LAK ΔSCF on r2SCAN geometries gives a Ga atom (neighbours O at 1.87, 1.87, 1.93, 1.93 and 2.09 Å; nearest metal Zn at 2.92 Å) in amorphous InGaZnO_x (In/Ga/Zn molar ratio 3/1/1) (quenched structure 7, no defects) (remark: not checked against measurements; a learned potential made the glass) a core-level Ga 2p binding-energy shift (relative to its element's mean in the defect-free film) of -0.27 eV. r2SCAN ΔSCF gives a Ga atom (neighbours O at 1.83, 1.84 and 1.87 Å; H at 1.62 Å; nearest metal Zn at 2.78 Å; 1.62 Å from the defect) at an O vacancy with one H 2.1 Å away (charge +1; as H on metal; the missing O was bonded to 3 Ga; the metals nearest to the vacant site are Ga at 1.9 Å, Ga at 2.2 Å, Ga at 2.4 Å, Zn at 2.6 Å and Zn at 2.7 Å) in amorphous GaZnO_x (Ga/Zn = 1/2) (remark: not checked against measurements; a learned potential made the glass; without the cell's charged background, about 0.2 eV higher per unit of positive charge) a core-level Ga 2p binding-energy shift (relative to its element's mean in the defect-free film) of 0.19 eV.